Computed values

Formula & Space group & Case & Theory & Remark & Result \\
\hline
Ga1 Mn1 Si1 & No. 129 & - & r2SCAN & - & formation energy -0.17 eV/atom \\
(310)-oriented Fe5 O14 Sr5 surface & No. 12 & - & r2SCAN & - & surface energy 1.18 J/m2 \\
(211)-oriented Ag1 Hf2 surface & No. 140 & - & r²SCAN+rVV10 & - & work function 4.18 eV \\
GaCrTeO6 & P42nm & - & r²SCAN+rVV10 & - & magnetic moment 0.00 μB/atom \\
Li2MnZr6Cl15 & I4/mmm & (100) surface & the study of adsorption in HSE06+D4 (starting from r²SCAN+rVV10's structures) & - & adsorption energy of CO by HSE06+D4 -0.43 eV \\
CdI2-type manganese(II) iodide & - & - & r²SCAN+rVV10 & - & barrier to sliding 1.14 meV/Å²; barrier to sliding, at the harder gap if there are two 1.14 meV/Å² \\
Ca2 O6 Ti1 W1 & No. 14 & - & r²SCAN+U+rVV10 & - & magnetic moment 0.00 μB/atom \\
HgInPSe & R3m & - & evGW0 from r²SCAN & - & least direct gap by evGW0 0.57 eV \\
MgZr3Zn4 & I4/mmm & - & r2SCAN & - & formation energy -0.29 eV/atom \\
Ge1 Mn2 & No. 194 & - & r2SCAN & - & largest atomic moment 3.69 μB; magnetisation 0.00 T; size of the spin polarisation at Fermi level 0.00 %; lead of parallel spins over the best other order -58 meV per magnetic atom \\
Ga1 Ni1 O3 & No. 2 & neutral oxygen vacancy (V$_\text{O}$) & r2SCAN & - & change of the net moment by a vacancy 0.00 μB \\
praseodymium indate perovskite & - & - & HSE06 & without spin-orbit coupling & least vertical distance from the electrons' band to the next, near its edge, in HSE06, up to 5 eV 2.22 eV \\
Be1 Cu2 Sn1 Te4 & No. 82 & neutral copper vacancy (V$_\text{Cu}$) & r2SCAN & - & change of the net moment by a vacancy 0.00 μB \\
(111)-oriented Ag1 Ge3 Sr2 surface & No. 69 & - & r2SCAN & - & surface energy 0.72 J/m2 \\
Cu2 Se3 Si1 & No. 9 & - & r2SCAN & - & formation energy -0.36 eV/atom \\
(111)-oriented Rh3 Sn7 surface & No. 229 & - & r2SCAN & - & surface energy 0.67 J/m2 \\